* Sn2La5Ge [No. 55], (010) surface plane, 19.0 Å film: mBEEF (remark: doubtful: it includes the strain energy of another functional's geometry) specific surface energy 0.81 J/m^2
* CoHfGe2 [No. 129], (100) surface plane, 11.3 Å film: HSE06 (remark: doubtful: it includes the strain energy of another functional's geometry) specific surface energy 1.87 J/m^2